With r2SCAN+rVV10, we obtain for tetragonal CsNdTe₄ (P4/nbm) a formation energy of -1.17 eV per atom. Calculations on trigonal Mn₃FeTe₆ (P3̄1c) with r²SCAN yield a formation energy of -0.33 eV per atom. Calculations on monoclinic Sc₂SnSe₅ (C2/m) with r2SCAN+rVV10 yield a formation energy of -1.31 eV per atom. Calculations on rhombohedral Na₂AlIO₆ (R3) with r2SCAN+rVV10 yield a formation energy of -1.72 eV per atom. Calculations on tetragonal Tc₂FeAl (P4/mmm) with r²SCAN yield a formation energy of -0.18 eV per atom. With r²SCAN, we obtain for Hf5B2 (C2/m) a formation energy of -0.44 eV per atom. With r2SCAN+rVV10, we obtain for monoclinic ordered Sb₂Te₁.₅Se₁.₅ (Cm) a formation energy of -0.21 eV per atom. With r2SCAN+U+rVV10, we obtain for orthorhombic copper metasilicate (Pbca) a formation energy of -2.14 eV per atom. With r²SCAN, we obtain for tetragonal CaCu₂O₂ (I4₁/amd) a formation energy of -1.54 eV per atom. With r2SCAN+rVV10, we obtain for Sr12Pb4Po3Te13 (Im-3m) a formation energy of -1.59 eV per atom. With r2SCAN+rVV10, we obtain for trigonal ordered In₀.₅Ga₁.₅S₃ (P3₁) a formation energy of -0.79 eV per atom. With r2SCAN+rVV10, we obtain for orthorhombic thallium lead iodide (Cmcm) a formation energy of -0.73 eV per atom.